Computed values

We ran BEEF-vdW on monoclinic CdO<sub>2</sub>S<sub>2</sub>Sr<sub>2</sub>Zn (No. 8) and found that its volume is 22 Å^3/atom. We ran HSE06 hybrid DFT on BaMgCu2P2 (P-3m1) and found that its volume is 19 Å^3/atom. We ran r2SCAN meta-GGA on tetragonal Br<sub>4</sub>Fr<sub>2</sub>IP (No. 107) and found that its volume is 43 Å^3/atom. We ran HSE06 hybrid DFT on monoclinic Ag<sub>3</sub>Hg<sub>2</sub> (No. 12) and found that its volume is 19 Å^3/atom.